DFT results

When Al3PtLa2CaGe2 (Amm2) is calculated with MS-PBEl, the electronic density of states near the Fermi level (within about 0.2 eV) is 0.424 states/eV per atom.
When the magnesium copper aluminum selenide Mg2CuAlSe4 (I-42m) (biaxially strained by +3% in the (100) plane) is calculated with PET-OMAD-S (machine-learned potential), the min. optical phonon freq. at Γ (imag. as negative) is 65.29 cm-1.
When the calcium tantalum oxide CaTa2O6 (C2/m) is calculated with r²SCAN+D3(BJ)-ATM, the formation enthalpy is -3.26 eV per atom.
When SrPt2GaAl (I-4m2) is calculated with PBEsol, the product of resistivity and electron mean free path in the ab plane is 9.043 10⁻¹⁶ Ω m², the out-of-plane (c-axis) ρλ product is 19.71 10⁻¹⁶ Ω m², the Poisson's ratio νH in the Hill approximation is 0.379, the aggregate compressional wave velocity VP is 3.784 km s⁻¹, the transverse wave speed cT in a polycrystalline solid is 1.670 km s⁻¹ and the Debye temperature (elastic) is 208.2 K.
We ran PBEsol on InB3P2As2 (Amm2) and found that its lattice parameter along the a axis is 3.487 Å, its cell parameter along the b axis is 7.132 Å, its c lattice constant is 10.22 Å, its density is 4.690 g/cm^3 and its mean distance to the closest neighbouring atom is 2.087 Å.
We ran HSE12s on the Co-Cu compound CoCu7 (Fmmm) and found that its electronic density of states near the Fermi level (within about 0.4 eV) is 0.240 states/eV per atom and its maximum spin magnetic moment on a single atom is 2.058 Bohr magnetons.
We ran HSE06+D3(BJ) on the niobium cadmium iodide NbCdI4 (C2/m) and found that its calculated E_gap is 0.00 eV.
When Hf4TiS6Se4 (P3m1) is calculated with HSE06+D3(BJ), the calculated E_gap is 0.86 eV.
We ran r2SCAN on Zn4CdS3Te2 (R3m) and found that its formation enthalpy is -0.73 eV per atom.
We ran r²SCAN+D4 on CuLa2LiO2S2 (P-4m2) (biaxially strained by -0.8% in the (100) plane) and found that its min. optical phonon freq. at Γ (imag. as negative) is 75.23 cm-1, its ⟨ε∞⟩ is 5.821 and its zero-frequency electronic refractive index (directional average) is 2.413.
When V2S5 (C2/c) is calculated with PET-OMat-S (machine-learned potential), the B0 is 63 GPa.
We ran vdW-DF3-opt1 on the Au-Ag compound AuAg (P-6m2) and found that its electronic density of states near the Fermi level (within about 0.2 eV) is 0.295 states/eV per atom and its average Fermi velocity is 12.60 10⁵ m/s.
We ran r2SCAN on HfPd2Si (P63/mmc) and found that its volume per atom is 16.2 A^3/atom.
We ran PBEsol on Ta2WReP4 (P-6m2) and found that its electronic density of states near the Fermi level (within about 0.2 eV) is 0.440 states/eV per atom, its Hill shear modulus is 130.6 GPa, its polycrystalline Young's modulus (Hill) is 331.1 GPa, its c11 is 332.3 GPa, its c12 is 149.0 GPa and its c13 is 184.8 GPa.
When AlYCO (R-3m) is calculated with SOGGA11, the calculated Eg (direct) is 1.413 eV.
We ran PBEsol on Cu2CdGeSe3Te (Cm) (+0.5% uniaxial strain along [010]) and found that its volume per atom is 23.9 A^3/atom.